Q: What does PBEsol on HSE06 geometries give for Y_i in Si (elemental silicon) (charge +2, spin 1/2, about C3v symmetry, nucleus: Si with 4 Si at 2.31 to 2.35 Å, 4.86 Å from the atom with the most spin) (remark: the isotropic part lacks core polarization)?
A: The isotropic hyperfine interaction with the ²⁹Si nucleus is -12.7 MHz and the anisotropic HF interaction constant b for ²⁹Si (defined by A∥ = a + 2b) is -0.11 MHz.